According to LDA, ReNbSe2Te2 (space group P3m1) has an average DOS within approximately ±0.2 eV of the Fermi level of 0.796 states/eV per atom.
At the PET-OMat-S (machine-learned potential) level, Ga3Bi2InN6 (space group P31m) shows a ΔHf of 0.17 eV/atom.
According to PBE, a 2D sheet of manganese diiodide has a mean nearest-neighbour (NN) spacing of 2.914 angstrom, a separation of the outermost nuclei along the surface normal of 3.304 angstrom, a unit cell dimension a of 4.158 angstrom and a mean bond length between the I site and its 3 nearest neighbours of 2.914 angstrom.
According to r²SCAN, AlGa5P5Sb (space group P3m1) has a frequency of the lowest Γ-point optical mode (negative values denote imaginary frequencies) of 38.80 cm^-1.
At the PBEsol level, TiZrMn2O6 (space group R3) (+0.5% uniaxial strain along [1-100]) shows a magnetic moment per atom of 0.00 Bohr magnetons per atom.
At the PBE+SOC level, lead(II) metasilicate (space group Pm-3m) shows a direction-averaged hole mass mh (harmonic mean) of 0.481 mₑ.
At the rev-vdW-DF2 level, Mo2SSe2Te (space group P3m1) shows a CBM effective mass of 0.69 mₑ.
At the PBE level, CoRu (space group R-3m) shows a magnetic moment per atom of 0.48 Bohr magnetons per atom.